Q: What does MACE-MPA-0 (machine-learned potential) give for Ga₃Fe₂Ti₃ in P6̄2m, no. 189?
A: The shear modulus (VRH average) is 62.55 GPa, the VRH Young's modulus is 158.8 GPa, the elastic modulus C11 is 203.9 GPa, the elastic modulus C12 is 94.65 GPa, the elastic modulus C13 is 68.13 GPa and the elastic modulus C33 is 173.8 GPa.

Task: estimate the DFT-PBEsol result for K₄SSe in R3̄m, no. 166.
Answer: shear modulus (VRH average) 9.31 GPa, VRH Young's modulus 23.96 GPa, elastic modulus C11 30.54 GPa, elastic modulus C12 12.38 GPa and elastic modulus C13 13.14 GPa

Q: What does SevenNet-l3i5 (machine-learned potential) give for TaMo3Ni2 in Fmm2?
A: The shear modulus (VRH average) is 37.19 GPa, the VRH Young's modulus is 105.4 GPa, the ν_VRH is 0.418, the longitudinal sound speed in the polycrystalline material is 4.852 km s⁻¹, the transverse elastic wave velocity in the polycrystal is 1.825 km s⁻¹ and the Debye temperature (elastic) is 252.7 K.

Q: What does DFT-HSE06 give for LaYV2O8 in I-4m2?
A: The shear modulus (VRH average) is 44.07 GPa, the VRH Young's modulus is 118.1 GPa, the highest Γ-point phonon frequency of the simulation cell is 931.1 cm^-1, the ΔE_mix vs. I41/amd LaVO₄ and I41/amd YVO₄ is 17.54 meV/atom, the ν_VRH is 0.340 and the longitudinal sound speed in the polycrystalline material is 6.378 km s⁻¹.

Task: estimate the SevenNet-0 (machine-learned potential) result for Sc3RuGa3Ge2 in P-62m.
Answer: shear modulus (VRH average) 27.01 GPa, VRH Young's modulus 74.19 GPa, elastic modulus C11 119.2 GPa, elastic modulus C12 76.93 GPa, elastic modulus C13 86.26 GPa and elastic modulus C33 152.6 GPa

Task: estimate the MACE-MPA-0 (machine-learned potential) result for Sr2AgAs in Fm-3m.
Answer: shear modulus (VRH average) 16.85 GPa, VRH Young's modulus 42.68 GPa, elastic modulus C11 61.75 GPa, elastic modulus C12 14.77 GPa, elastic modulus C44 13.46 GPa and ν_VRH 0.266

Q: What does MACE-MPA-0 (machine-learned potential) give for PtSnHf₂S₈ in C2/m, no. 12?
A: The shear modulus (VRH average) is 23.11 GPa, the VRH Young's modulus is 59.03 GPa, the ν_VRH is 0.277, the longitudinal sound speed in the polycrystalline material is 3.643 km s⁻¹, the transverse elastic wave velocity in the polycrystal is 2.023 km s⁻¹ and the Debye temperature (elastic) is 236.8 K.

Q: What does PET-OMAD-S (machine-learned potential) give for AuKS in Cmcm, no. 63?
A: The shear modulus (VRH average) is 6.79 GPa, the VRH Young's modulus is 17.74 GPa, the ν_VRH is 0.306, the longitudinal sound speed in the polycrystalline material is 2.101 km s⁻¹, the transverse elastic wave velocity in the polycrystal is 1.110 km s⁻¹ and the Debye temperature (elastic) is 123.3 K.

Task: estimate the PET-OMAD-S (machine-learned potential) result for TiBe₅ in P6/mmm, no. 191.
Answer: shear modulus (VRH average) 105.3 GPa, VRH Young's modulus 243.3 GPa, elastic modulus C11 228.7 GPa, elastic modulus C12 82.67 GPa, elastic modulus C13 39.55 GPa and elastic modulus C33 277.8 GPa

Q: What does MACE-MPA-0 (machine-learned potential) give for ScYNa₂S₄ in P2/m, no. 10?
A: The shear modulus (VRH average) is 27.35 GPa, the VRH Young's modulus is 67.86 GPa, the highest Γ-point phonon frequency of the simulation cell is 293.9 cm^-1, the ν_VRH is 0.240, the longitudinal sound speed in the polycrystalline material is 5.234 km s⁻¹ and the transverse elastic wave velocity in the polycrystal is 3.060 km s⁻¹.

Task: estimate the PET-MAD-S 1.6 (machine-learned potential) result for InLiNa₂Br₄Cl₂ in P1, no. 1.
Answer: shear modulus (VRH average) 7.96 GPa, VRH Young's modulus 20.20 GPa, highest Γ-point phonon frequency of the simulation cell 257.6 cm^-1, ΔE_mix vs. R3 Na₂LiInBr₆ and R3 Na₂LiInCl₆ -0.559 meV/atom, ν_VRH 0.269 and longitudinal sound speed in the polycrystalline material 2.754 km s⁻¹

Q: What does PET-OMAD-S (machine-learned potential) give for Li₃PTe₄ in P4̄3m, no. 215?
A: The shear modulus (VRH average) is 3.14 GPa, the VRH Young's modulus is 8.28 GPa, the elastic modulus C11 is 14.78 GPa, the elastic modulus C12 is 4.04 GPa, the elastic modulus C44 is 2.16 GPa and the ν_VRH is 0.319.